Calculated properties

monoclinic samarium cadmium palladium oxide (Sm2CdPdO6) in No. 14 / derived from HSE06, and from the study of doping limits (r2SCAN, against HSE06's band edges) / width of the Fermi-level window between the doping limits 0.96 eV
tetragonal Al5KSb4Te2 in No. 119 / derived from HSE06, and from the study of doping limits (r2SCAN+rVV10, against HSE06's band edges) / width of the Fermi-level window between the doping limits 1.67 eV
orthorhombic cadmium phosphide (CdP2) in No. 33 / derived from HSE06, and from the study of doping limits (r2SCAN, against HSE06's band edges) / width of the Fermi-level window between the doping limits 2.50 eV
rhombohedral GaZnON in No. 160 / derived from HSE06, and from the study of doping limits (r2SCAN+rVV10, against HSE06's band edges) / width of the Fermi-level window between the doping limits 1.27 eV
tetragonal Al6Zn3SiP4Se8 in No. 82 / derived from HSE06, and from the study of doping limits (r2SCAN, against HSE06's band edges) / width of the Fermi-level window between the doping limits 0.60 eV
Ag2MgGeO4 in I-4 / derived from HSE06, and from the study of doping limits (r2SCAN, against HSE06's band edges) / width of the Fermi-level window between the doping limits 1.42 eV
triclinic magnesium gallium tin phosphide (MgGa3SnP5) in No. 1 / derived from HSE06, and from the study of doping limits (r2SCAN, against HSE06's band edges) / width of the Fermi-level window between the doping limits 0.59 eV
orthorhombic aluminum antimonide (AlSb2) in No. 36 / derived from HSE06, and from the study of doping limits (r2SCAN+rVV10, against HSE06's band edges) / width of the Fermi-level window between the doping limits 1.34 eV
orthorhombic MgSb2S4 in No. 62 / derived from HSE06, and from the study of doping limits (r2SCAN+rVV10, against HSE06's band edges) / width of the Fermi-level window between the doping limits 1.09 eV
Li2CdAl4Te8 in C2 / derived from HSE06, and from the study of doping limits (r2SCAN+rVV10, against HSE06's band edges) / width of the Fermi-level window between the doping limits 0.79 eV
Li2Mg3BeIn2Te8 in P1 / derived from HSE06, and from the study of doping limits (r2SCAN+rVV10, against HSE06's band edges) / width of the Fermi-level window between the doping limits 0.71 eV
tetragonal lithium mercury cadmium sulfide (Li12HgCd5S12) in No. 111 / derived from HSE06, and from the study of doping limits (r2SCAN+rVV10, against HSE06's band edges) / width of the Fermi-level window between the doping limits 0.72 eV
monoclinic Al5Si18C20PN4 in No. 6 / derived from HSE06, and from the study of doping limits (r2SCAN, against HSE06's band edges) / width of the Fermi-level window between the doping limits 0.70 eV
beta′-As2Te3 / derived from HSE06, and from the study of doping limits (r2SCAN+rVV10, against HSE06's band edges) / width of the Fermi-level window between the doping limits 0.42 eV
tetragonal Al2LiSbTe2 in No. 119 / derived from HSE06, and from the study of doping limits (r2SCAN+rVV10, against HSE06's band edges) / width of the Fermi-level window between the doping limits 1.31 eV
tetragonal Al5BeZn5Mg4Li4NaTe20 in No. 82 / derived from HSE06, and from the study of doping limits (r2SCAN, against HSE06's band edges) / width of the Fermi-level window between the doping limits 0.58 eV